GGA-PBEsol predicts that a (110) slab of Nb<sub>5</sub>CrMn<sub>4</sub> (P4/mmm) (6.4 Å thin film) has a density of states within about 0.2 eV of the Fermi energy of 1.024 states/eV per atom, a spin polarization P close to the Fermi level of -37.51 % and a highest spin magnetic moment among all atomic sites of 1.737 μ_B. r²SCAN gives a (100) slab of Ti<sub>5</sub>MoCu<sub>2</sub> (I4/mmm) (6.7 Å thin film) a density of states within about 0.2 eV of the Fermi energy of 1.349 states/eV per atom. r²SCAN gives a (010) slab of TiNi<sub>5</sub> (Cmmm) (15.8 Å thin film) a density of states within about 0.2 eV of the Fermi energy of 1.048 states/eV per atom. HSE06 predicts that a (110) film of Ti3WIr2 (about 9 Å thick ({110} on the underlying cubic axes), with Co for the outermost Ir) has a density of states within about 0.2 eV of the Fermi energy of 0.642 states/eV per atom. GGA-PBEsol predicts that a (101) slab of KRh<sub>2</sub>As<sub>2</sub> (I4/mmm) (11.4 Å thin film) has a density of states within about 0.2 eV of the Fermi energy of 0.473 states/eV per atom. MGGAC gives a (110) slab of Ti<sub>3</sub>NbFe<sub>2</sub> (P4/mmm) (8.3 Å thin film) a density of states within about 0.2 eV of the Fermi energy of 0.882 states/eV per atom. HSE06 predicts that a thin film exposing the (110) face of Ba<sub>5</sub>Mg<sub>4</sub>Ga (approximately 9 Å thick, {110} in cubic notation, with tin replacing the outermost gallium) has a density of states within about 0.2 eV of the Fermi energy of 0.796 states/eV per atom. LDA gives NiSnBi (R-3m) a density of states within about 0.2 eV of the Fermi energy of 0.374 states/eV per atom. GGA-PBEsol gives a (001) slab of HfCoAs (Pnma) (10.7 Å thin film) a density of states within about 0.2 eV of the Fermi energy of 0.610 states/eV per atom. GGA-PBEsol predicts that a (10-10) slab of TaIrAl (P-62m) (19.3 Å thin film) has a density of states within about 0.2 eV of the Fermi energy of 0.567 states/eV per atom. GAM predicts that a (11-20) slab of LaCrAs<sub>2</sub> (R-3m) (6.0 Å thin film) has a density of states within about 0.2 eV of the Fermi energy of 0.707 states/eV per atom, a spin polarization P close to the Fermi level of 52.85 % and a highest spin magnetic moment among all atomic sites of 3.632 μ_B. HSE06 gives the (101) surface of Nb2Cu (I4/mcm) (9.5 Å film) a density of states within about 0.2 eV of the Fermi energy of 0.809 states/eV per atom.